Calculations on B2CaMgO5 (P21/c) with r2SCAN meta-GGA yield a mean free path above which phonons carry half of the heat at 300 K (Boltzmann transport, r²SCAN) of 30.9 nm, a directionally averaged lattice thermal conductivity κl at 300 K for a monoisotopic composition (Peierls–Boltzmann equation, r2SCAN) of 4.94 W m⁻¹ K⁻¹ and a 4ph scattering rate Γ_4ph normalised by the total rate for heat-carrying modes at 300 K (BTE with r2SCAN force constants) of 6.1 %.

With r2SCAN meta-GGA, we obtain for Cd2OTe (I-42d) a mean free path above which phonons carry half of the heat at 300 K (Boltzmann transport, r²SCAN) of 45.4 nm and a 4ph scattering rate Γ_4ph normalised by the total rate for heat-carrying modes at 300 K (BTE with r2SCAN force constants) of 16.0 %.

Calculations on IrLa6O12 (R-3) with r2SCAN meta-GGA yield a mean free path above which phonons carry half of the heat at 300 K (Boltzmann transport, r²SCAN) of 37.8 nm and a 4ph scattering rate Γ_4ph normalised by the total rate for heat-carrying modes at 300 K (BTE with r2SCAN force constants) of 5.0 %.

Calculations on Ce3O6V (R-3) with r2SCAN meta-GGA yield a mean free path above which phonons carry half of the heat at 300 K (Boltzmann transport, r²SCAN) of 70.1 nm and a 4ph scattering rate Γ_4ph normalised by the total rate for heat-carrying modes at 300 K (BTE with r2SCAN force constants) of 3.0 %.

Calculations on Hg2Sn2Sb3P (C2) with r2SCAN+rVV10 yield a mean free path above which phonons carry half of the heat at 300 K (Boltzmann transport, r²SCAN) of 9.0 nm and a 4ph scattering rate Γ_4ph normalised by the total rate for heat-carrying modes at 300 K (BTE with r2SCAN force constants) of 34.7 %.

Calculations on Cu2Se2SnTe2Zn (C2) with r2SCAN meta-GGA yield a mean free path above which phonons carry half of the heat at 300 K (Boltzmann transport, r²SCAN) of 116.8 nm and a 4ph scattering rate Γ_4ph normalised by the total rate for heat-carrying modes at 300 K (BTE with r2SCAN force constants) of 13.8 %.

With r2SCAN meta-GGA, we obtain for CuSSb (Pnma) a mean free path above which phonons carry half of the heat at 300 K (Boltzmann transport, r²SCAN) of 61.2 nm and a 4ph scattering rate Γ_4ph normalised by the total rate for heat-carrying modes at 300 K (BTE with r2SCAN force constants) of 16.3 %.

Calculations on Ag4Mo5O17 (P-1) with r2SCAN meta-GGA yield a mean free path above which phonons carry half of the heat at 300 K (Boltzmann transport, r²SCAN) of 1.0 nm and a 4ph scattering rate Γ_4ph normalised by the total rate for heat-carrying modes at 300 K (BTE with r2SCAN force constants) of 20.3 %.

Calculations on InAsTe3 (P21/m) with r2SCAN+rVV10 yield a mean free path above which phonons carry half of the heat at 300 K (Boltzmann transport, r²SCAN) of 20.9 nm, a 4ph scattering rate Γ_4ph normalised by the total rate for heat-carrying modes at 300 K (BTE with r2SCAN force constants) of 7.0 % and a gain in phonon thermal conductivity at 300 K on removing isotope scattering (r2SCAN with a dispersion correction) of 0.19 %.

With r2SCAN meta-GGA, we obtain for C4PdTh6 (Cmcm) a mean free path above which phonons carry half of the heat at 300 K (Boltzmann transport, r²SCAN) of 21.3 nm and a 4ph scattering rate Γ_4ph normalised by the total rate for heat-carrying modes at 300 K (BTE with r2SCAN force constants) of 8.0 %.

With r2SCAN+rVV10, we obtain for Se4Sn3 (R-3m) a mean free path above which phonons carry half of the heat at 300 K (Boltzmann transport, r²SCAN) of 12.9 nm and a 4ph scattering rate Γ_4ph normalised by the total rate for heat-carrying modes at 300 K (BTE with r2SCAN force constants) of 8.2 %.

With r2SCAN meta-GGA, we obtain for As4Be2PbSi (I-4) a mean free path above which phonons carry half of the heat at 300 K (Boltzmann transport, r²SCAN) of 339.3 nm and a 4ph scattering rate Γ_4ph normalised by the total rate for heat-carrying modes at 300 K (BTE with r2SCAN force constants) of 7.0 %.